| Formula | Symmetry | System | Theory | Result |
|---|---|---|---|---|
| corundum-type Ti2O3 | R-3c | +1.5% uniaxial strain along [0001] | DFT-PBEsol | strain energy Es 1.625 meV/atom; longitudinal stress in uniaxial tension (+) or compression (−) 3.345 GPa |
| orthorhombic Tl-2201 | Cmce, orthorhombic | -2.4% biaxial strain in the (001) plane | AM05 | average DOS within approximately ±0.4 eV of the Fermi level 0.153 states/eV per atom |